Computed values

When the reaction Si(CH3)(N(C(CH3)(NCH3))(CH3))* → SiN(C(CH3)(NCH3))(CH3)* + CH3* on Ru(0001) is calculated with rev-vdW-DF2 (remark: not checked against measurements), the reaction energy with each species adsorbed separately is 0.28 eV. When the decomposition of chemisorbed or physisorbed SiCl₂F to surface-bound SiCl₂ and F on Co/Si-terminated CoSi(100) is calculated with r²SCAN+rVV10//rev-vdW-DF2 (remark: not checked against measurements; the slab's lower magnetic state isn't used), the reaction energy with each species adsorbed separately is 0.36 eV. We ran optB88-vdW//rev-vdW-DF2 on the reaction AlH(CH3)2Br* → AlH(CH3)2* + Br* on Al/Sc-terminated Al3Sc(111) (remark: this method puts whole depositions too far uphill) and found that its reaction energy with each species adsorbed separately is -0.10 eV. We ran optB88-vdW//rev-vdW-DF2 on the Langmuir–Hinshelwood step Zn(C₂H₅)₂* + MoO₂F₂* → Zn(C₂H₅)₂F* + MoO₂F* on Mo(110) (remark: this method puts whole depositions too far uphill; a bond is so stretched that an adsorbate may be little more than its pieces) and found that its reaction energy with each species adsorbed separately is -0.02 eV. We ran rev-vdW-DF2 on the TaBr₅ + SiH₃ → TaBr₄ + SiH₃Br reaction with all species adsorbed on Si-terminated TaSi₂(10-12) (remark: this method puts whole depositions too far uphill) and found that its reaction energy with each species adsorbed separately is 0.44 eV. We ran optB88-vdW//rev-vdW-DF2 on CHC* dissociation into CH* and C* on Ir(111) (remark: not checked against measurements) and found that its reaction energy with each species adsorbed separately is -0.68 eV. We ran RPBE//rev-vdW-DF2 on the reaction Ni(dmap)* → Ni(CH3N(CH3)CH2C(CH3)O)* + H* on Ni/Si-terminated NiSi(010) (axes b < a < c) (dmap: 1-dimethylamino-2-propoxide) (remark: this method puts whole depositions too far uphill) and found that its reaction energy with each species adsorbed separately is 0.48 eV. We ran ωB97M-V//r²SCAN+rVV10 on the etch step (*Ge)SiCl3 → *GeCl + SiCl2(g) (SiCl2 leaving; once the site has reacted with 2 Cl2; Ge in place of two of the site's Si neighbours) on Si(100)-(2×1) surface with every surface dimer terminated by one Cl per atom (in-plane supercell area: 1.18 nm2) (remark: not checked against measurements; includes the strain of a crowded layer) and found that its reaction energy to the adsorbed products, before desorption is 1.09 eV. We ran r²SCAN+rVV10 on the reaction C2H5O* + H2 → EtOH + H* at a full inhibitor layer of ethanol (bound by EtOH + OH* → C2H5O* + H2O; 3.4 per nm²) on amorphous SiO₂ with 4.1 OH/nm² (1.45 nm² periodic slab model) (remark: this method missed its lab check on layers' densities and losses; one patch of a glass that a learned potential made; the slab has a lower form) and found that its E(adsorbed products) − E(separated reactants) is 0.85 eV, its ΔE_rxn (separated reactants → separated products) is 1.33 eV and its E_des of the gaseous product is 0.48 eV. When the dissociation of adsorbed SiH₃SiHSiH₃ into adsorbed SiH₃SiH and SiH₃ on the Si-terminated (112) surface of tetragonal MoSi₂ is calculated with RPBE//rev-vdW-DF2 (remark: not checked against measurements), the reaction energy with each species adsorbed separately is -0.41 eV. We ran r²SCAN+rVV10//rev-vdW-DF2 on the reaction SiCl3I* → SiCl3* + I* on Si-terminated PtSi(011) (axes b < a < c) (remark: not checked against measurements) and found that its reaction energy with each species adsorbed separately is -1.87 eV. When the decomposition of CH₃Cl* to CH₃* and Cl* on the Sc/Si-terminated (010) surface of ScSi indexed with c < a < b is calculated with optB88-vdW//rev-vdW-DF2 (remark: not checked against measurements; the program warned about an electronic state), the reaction energy with each species adsorbed separately is -2.75 eV. We ran r²SCAN+rVV10//rev-vdW-DF2 on COH(a) → OH(a) + C(a), CoAl(110), Al/Co termination (remark: not checked against measurements; the slab's lower magnetic state isn't used) and found that its reaction energy with each species adsorbed separately is -0.42 eV. We ran rev-vdW-DF2 on the reaction Rh(acac)(CO)2* → Rh(acac)(CO)* + CO* on Al/Rh-terminated RhAl(110) (acac: acetylacetonate) (remark: this method puts whole depositions too far uphill) and found that its reaction energy with each species adsorbed separately is -0.64 eV. When the reaction Si-C + H2O → Si-OH + H-C of one molecule with one Si-C bond in amorphous SiOCN with 11% H (modelled as Si40O40N18C10H14) (at one 1.86 Å bond picked as typical, with the attacked Si bonded to 2 O, 1 N and 1 C, and the leaving C to 2 H and 2 Si at angles of 109°, 110° and 112° to the bond) is calculated with rev-vdW-DF2 on r²SCAN+rVV10 geometries (remark: the same calculation in r2SCAN+rVV10 missed its lab check on reaction energies; the glass is a bond-switching model), the reaction energy relative to the gas-phase molecule and the pristine glass (negative = exothermic) is -0.20 eV. We ran r²SCAN+rVV10 on the reaction Si-N + HF → Si-F + H-N of one molecule with one Si-N bond in a-SiCN:H with 39 at.% H (modeled as Si₃₆N₂₂C₂₈H₅₄) (a single 1.77 Å bond taken as typical, Si under attack has 1 Si–N and 3 Si–C bonds, leaving N bridges 3 Si with angles of 113° and 119° to the attacked bond) (remark: this method missed its lab check on reaction energies; the glass is a bond-switching model) and found that its reaction energy relative to the gas-phase molecule and the pristine glass (negative = exothermic) is -0.08 eV. We ran r²SCAN+rVV10//rev-vdW-DF2 on the surface reaction Nb(CO)₂_ads → Nb(CO)_ads + CO_ads on NbSi₂(10-12), Si termination (remark: this method puts whole depositions too far uphill; the surface itself rearranges) and found that its reaction energy with each species adsorbed separately is -0.19 eV. When the etch step *HfCl3 + *O + HF(g) + H2O(g) → *HfCl3-F + *O-H + H2O(g) (HF splitting its H-F bond over HfCl3 and O, with H2O as the proton's relay) on monoclinic HfO₂(-111) after chlorination, carrying 2.3 terminal Cl/nm² and 6.9 bridging Cl/nm² (in-plane supercell area: 1.31 nm2) is calculated with ωB97M-V//r²SCAN+rVV10 (remark: not checked against measurements; includes the strain of a crowded layer), the ΔE_rxn (separated reactants → separated products) is 0.43 eV and the reaction energy from the separated reactants to the separated products, at the best site found is -0.52 eV. When the reaction Mo(PhEt)2 → Mo(PhEt)* + PhEt* (Mo(PhEt)2 = bis(ethylbenzene)molybdenum) on pristine Pt(111) (1.07 nm² periodic slab model) is calculated with optB88-vdW//r²SCAN+rVV10 (remark: not checked against measurements; a structure isn't fully relaxed; its electronic state is in doubt), the E(adsorbed products) − E(separated reactants) is -3.69 eV. We ran r²SCAN+rVV10//rev-vdW-DF2 on the reaction Ni(tmeda)(C2H5)Cl* + H* → Ni(tmeda)Cl* + C2H6* on Al/Ni-terminated NiAl(110) (tmeda: tetramethylethylenediamine) (remark: this method puts whole depositions too far uphill) and found that its reaction energy with each species adsorbed separately is -1.34 eV. We ran r²SCAN on r²SCAN+rVV10 geometries on the reaction Si-CH3 + HCl → Si-Cl + CH4 of one molecule with one Si-CH3 bond in organosilicate glass (SiCOH) with CH3/Si = 1/3 (Si₃₀C₁₀O₅₅H₃₀ model) (single site chosen for a low-energy transition state: bond length 1.84 Å, Si under attack with 3 O and 1 C neighbors, departing C with 3 H and 1 Si neighbors and angles to the bond of 111°, 111° and 111°) (remark: the same calculation in r2SCAN+rVV10 missed its lab check on reaction energies; the glass is a bond-switching model) and found that its reaction energy E_rxn (w.r.t. the isolated molecule and bare glass, by-product outgassed, negative if downhill) is -1.02 eV. When the reaction Ti(CH3CH(CH3)O)2(NH3)* → Ti(CH3CH(CH3)O)2(NH2)* + H* on N/Ti-terminated TiN(100) is calculated with rev-vdW-DF2 (remark: this method puts whole depositions too far uphill), the reaction energy with each species adsorbed separately is -0.31 eV. When the reaction Ir(CH2CHCH2)(CH2CCH2)* → Ir(CH2CHCH2)* + CH2CCH2* on Si-terminated IrSi(011) (axes b < a < c) is calculated with rev-vdW-DF2 (remark: this method puts whole depositions too far uphill), the reaction energy with each species adsorbed separately is 0.31 eV. When the reaction Si-F + HBr → Si-Br + HF of one molecule with one Si-F bond in amorphous silicon oxyfluoride (SiOF) whose F atomic fraction is 7% (represented by Si₃₆F₈O₆₈) (minimum encountered when sampling such bonds) is calculated with r²SCAN+rVV10 (remark: this method missed its lab check on reaction energies; the glass is a bond-switching model), the reaction energy E_rxn (w.r.t. the isolated molecule and bare glass, by-product outgassed, negative if downhill) is 0.49 eV.